First-principles data

| compound | system | functional | remark | ¹⁷O quadrupole coupling constant (C_Q) [MHz] |
|---|---|---|---|---|
| amorphous InGaZnO4 of low density (5.53 g/cm³) | O atom (bonded to 2 In and 1 Ga; 2.95 Å from the defect) at interstitial H (charge -1; as H on metal; nearest metals In at 1.9 Å, In at 2.0 Å, Zn at 2.2 Å, Ga at 3.2 Å and Zn at 3.3 Å) | LAK on r²SCAN geometries | such values missed their lab check; a learned potential made the glass; usually not the lowest form at this charge | 6.03 |